amorphous HfO2 film surface with an areal OH density of 6.7/nm², reaction O-H* + HfI4 → O-HfI3* + HI at a full inhibitor layer of bis(dimethylamino)dimethylsilane (bound by SiMe2(NMe2)2 + H* → SiC4H12N* + C2H7N; 1.7 per nm²), cell footprint 1.19 nm² / optB88-vdW//r²SCAN+rVV10 (remark: not checked against measurements; an unconfirmed saddle; one patch of a glass that a learned potential made; other bonds change too) / transition-state level, with the zero of energy at the separated reactants -0.92 eV / change in transition-state energy due to the inhibitor (inhibited − uninhibited, most favorable site on each) 1.05 eV
pristine (100) surface of TiN, reaction Hf(NMe2)4 → C8H23HfN4* + H* (by C-H scission, on the surface's metal atoms; Hf(NMe2)4 = tetrakis(dimethylamido)hafnium) at a full inhibitor layer of butanal (bound by butanal → C4H7O* + ½ H2; 5.6 per nm²), less one molecule per cell,, cell footprint 1.78 nm² / rev-vdW-DF2//r²SCAN+rVV10 (remark: not checked against measurements; a higher saddle may lie on the way; an unconfirmed saddle) / transition-state level, with the zero of energy at the separated reactants 1.99 eV / activation barrier from the adsorbed state 2.65 eV / change in transition-state energy due to the inhibitor (inhibited − uninhibited, most favorable site on each) 3.49 eV
amorphous SiO2 with 4.1 OH per nm², reaction O-H* + Hf(NEtMe)4 → O-Hf(NEtMe)3* + HNEtMe (Hf(NEtMe)4 = tetrakis(ethylmethylamido)hafnium) at a full inhibitor layer of butylphosphonic acid (bound by BuPO3H2 + OH* → PC4H10O3* + H2O; 3.4 per nm²), 1.45 nm² cell / ωB97M-V//r²SCAN+rVV10 (remark: not checked against measurements; from a constrained structure, not a true saddle; one patch of a glass that a learned potential made; the slab has a lower form) / transition-state level, with the zero of energy at the separated reactants 3.68 eV / activation barrier from the adsorbed state 4.80 eV
amorphous Al2O3 with 7.2 OH per nm², reaction [C2H5O]* + Mo(PhEt)2 → [C2H5O]Mo(PhEt)* + PhEt (Mo(PhEt)2 = bis(ethylbenzene)molybdenum) at a full inhibitor layer of ethanol (bound by EtOH + OH* → C2H5O* + H2O; 5.4 per nm²), 1.11 nm² cell / rev-vdW-DF2//r²SCAN+rVV10 (remark: not checked against measurements; an unconfirmed saddle; one patch of a glass that a learned potential made; the slab has a lower form) / transition-state level, with the zero of energy at the separated reactants 2.27 eV
clean ruthenium (0001) surface, reaction TiCl4 → TiCl4* (between the inhibitors) at a full inhibitor layer of bis(dimethylamino)dimethylsilane (bound by SiMe2(NMe2)2 → SiC6H17N2* + ½ H2; 1.9 per nm²), cell footprint 1.57 nm² / optB88-vdW//r²SCAN+rVV10 (remark: not checked against measurements; the inhibitors move aside, over an unknown barrier; the top may be a constrained point on the way into the layer) / transition-state level, with the zero of energy at the separated reactants -0.62 eV
amorphous Si3N4 film surface with NH2 and NH site densities of 4.3 and 4.3 nm⁻², respectively, reaction N-H* + Ru(tmm)(CO)3 → N-Ru(CO)3(tmm·H)* (Ru(tmm)(CO)3 = tricarbonyl(trimethylenemethane)ruthenium) at a full inhibitor layer of 2,2,6,6-tetramethyl-3,5-heptanedione (enol) (bound by Hthd + NH2* → C11H19O2* + NH3; 1.7 per nm²), less one molecule per cell,, cell footprint 1.16 nm² / rev-vdW-DF2//r²SCAN+rVV10 (remark: not checked against measurements; from a constrained structure, not a true saddle; its edge-sharing tetrahedra may be unusually reactive; one patch of a glass that a learned potential made; the reference layer relaxed to a lower form; the slab has a lower form; the true top may be higher) / transition-state level, with the zero of energy at the separated reactants 0.50 eV / activation barrier from the adsorbed state 1.12 eV / change in transition-state energy due to the inhibitor (inhibited − uninhibited, most favorable site on each) 0.11 eV
clean tungsten (110) surface, reaction Hf(MeCp)2Me(OMe) → Hf(MeCp)2(OMe)* + Me* (Hf(MeCp)2Me(OMe) = methoxo(methyl)bis(methylcyclopentadienyl)hafnium) at a full inhibitor layer of (dimethylamino)trimethylsilane (bound by SiMe3(NMe2) → SiC5H14N* + ½ H2; 2.0 per nm²), cell footprint 1.48 nm² / optB88-vdW//r²SCAN+rVV10 (remark: not checked against measurements; an unconfirmed saddle; the inhibitors move aside, over an unknown barrier) / transition-state level, with the zero of energy at the separated reactants 1.07 eV / activation barrier from the adsorbed state 1.85 eV / change in transition-state energy due to the inhibitor (inhibited − uninhibited, most favorable site on each) 3.48 eV
clean molybdenum (110) surface, reaction Mo(cht)(CO)3 → Mo(cht)(CO)2* + CO* (Mo(cht)(CO)3 = tricarbonyl(cycloheptatriene)molybdenum) at a full inhibitor layer of butanethiol (bound by BuSH → C4H9S* + ½ H2; 5.9 per nm²), cell footprint 1.54 nm² / r²SCAN+rVV10 (remark: not checked against measurements; the inhibitors move aside, over an unknown barrier; the top may be a constrained point on the way into the layer) / transition-state level, with the zero of energy at the separated reactants 5.52 eV / change in transition-state energy due to the inhibitor (inhibited − uninhibited, most favorable site on each) 11.12 eV
2×1-reconstructed Si(100) with both atoms of each dimer terminated by one H apiece, reaction Si-H* + Mo(C6H6)2 → Si-Mo(C6H6)(C6H6·H)*, cell footprint 1.18 nm² / r²SCAN+rVV10 (remark: this method missed its lab check on barriers; a lower path may exist; a structure isn't fully relaxed) / transition-state level, with the zero of energy at the separated reactants 1.57 eV
amorphous Ta2O5 with 4.7 OH per nm², reaction O-[C4H12NSi]* + HfCl4 → O-HfCl3* + [C4H12NSi]Cl at a full inhibitor layer of bis(dimethylamino)dimethylsilane (bound by SiMe2(NMe2)2 + H* → SiC4H12N* + C2H7N; 3.1 per nm²), less one molecule per cell,, 1.27 nm² cell / optB88-vdW//r²SCAN+rVV10 (remark: not checked against measurements; one patch of a glass that a learned potential made; the slab has a lower form) / transition-state level, with the zero of energy at the separated reactants 0.71 eV / reaction energy from the separated reactants to the adsorbed products -0.62 eV
GaN (10-10) (clean, 1 In in nearest like top-layer site not bonded to reaction site), reaction NH3(g) → NH2* + H* (dissociative adsorption; NH2 goes to the Ga atom and H to the N atom) at two bonded surface atoms (bare Ga and bare N), cell cross-section 1.32 nm² parallel to the surface / rev-vdW-DF2//r²SCAN+rVV10 (remark: r2SCAN+rVV10 missed its lab check on barriers) / ΔE‡ measured from the infinitely separated reactants -0.63 eV / E_a,rev 1.77 eV
clean copper (111) surface, reaction HfCp(NMe2)3 → Hf(C5H5)(NMe2)2* + NMe2* (HfCp(NMe2)3 = (cyclopentadienyl)tris(dimethylamido)hafnium) at a full inhibitor layer of 1-hexyne (bound by BuCCH → C6H9* + ½ H2; 6.1 per nm²), less one molecule per cell,, cell footprint 1.48 nm² / optB88-vdW//r²SCAN+rVV10 (remark: not checked against measurements; a surface atom is drawn up, over an unknown barrier; from a constrained structure, not a true saddle) / transition-state level, with the zero of energy at the separated reactants 3.52 eV / activation barrier from the adsorbed state 4.46 eV / change in transition-state energy due to the inhibitor (inhibited − uninhibited, most favorable site on each) 3.91 eV
Si44N62H26 model of a-SiN:H with 20% hydrogen content, reaction Si-N + CH3OH → Si-OCH3 + H-N of one molecule with one Si-N bond, at a typical 1.76 Å bond making Si–N–Si angles of 120° and 122°, target Si bonded to 4 N, leaving N to 3 Si / r²SCAN+rVV10 (remark: barely checked against measurements; the glass is a bond-switching model; probably about 0.2 eV too low, to judge by coupled cluster on molecules; the highest of 2 saddles; the attacked bond doesn't fully break; includes a lasting rearrangement of the glass; a higher saddle may lie on the way) / relative TS energy ΔE_TS (w.r.t. the gas-phase reactant and guest-free glass) 3.23 eV
amorphous HfSiO4, reaction Hf-O + HCl → Hf-Cl + H-O of one molecule with one Hf-O bond, mean over 2 typical bonds / r²SCAN on r²SCAN+rVV10 geometries (remark: barely checked against measurements; a learned potential made the glass; probably about 0.2 eV too low, to judge by coupled cluster on molecules; the search is unsure in glasses with a metal; many such bonds gave no path; the molecule may have easier ways to react; at some sites the attacked bond doesn't fully break) / relative TS energy ΔE_TS (w.r.t. the gas-phase reactant and guest-free glass) 1.06 eV
amorphous TiO2 film surface with an areal OH density of 4.1/nm², reaction O-H* + Ru(tmm)(CO)3 → O-Ru(CO)3(tmm·H)* (Ru(tmm)(CO)3 = tricarbonyl(trimethylenemethane)ruthenium) at a full inhibitor layer of acetic acid (bound by AcOH + OH* → C2H3O2* + H2O; 4.1 per nm²), less one molecule per cell,, cell footprint 1.46 nm² / optB88-vdW//r²SCAN+rVV10 (remark: not checked against measurements; one patch of a glass that a learned potential made) / transition-state level, with the zero of energy at the separated reactants 0.08 eV / activation barrier from the adsorbed state 1.05 eV / change in transition-state energy due to the inhibitor (inhibited − uninhibited, most favorable site on each) -0.02 eV / reaction energy from the separated reactants to the adsorbed products -1.20 eV